First-principles data

compound, method, remark, result
"glassy tin zinc germanium oxide (Zn/(Sn+Zn+Ge) = 0.27, Ge/(Sn+Zn+Ge) = 0.21)", r²SCAN+rVV10, a learned potential made the glass, density 5.839 g/cm³; Young's modulus 104 GPa; mean coordination of the cations 5.24; mean bond length 2.006 Å; formation energy -1.70 eV/atom
"glassy SiAlON (35.1 at.% Si, 1.8 at.% Al, 43.5 at.% O and 19.6 at.% N)", r2SCAN, a learned potential made the glass, formation energy -2.239 eV/atom
glassy zirconium tungsten oxide (W/(Zr+W) = 0.33), r²SCAN with HSE06's shift, a learned potential made the glass, calculated Tauc gap 4.29 eV; refractive index at 633 nm 2.105
"glassy SiAlBON (27.9 at.% Si, 7.1 at.% Al, 2.2 at.% B, 49 at.% O and 13.8 at.% N)", r²SCAN+rVV10, a learned potential made the glass, density 2.494 g/cm³; Young's modulus 102 GPa; mean coordination of the cations 3.92; mean bond length 1.667 Å; formation energy -2.46 eV/atom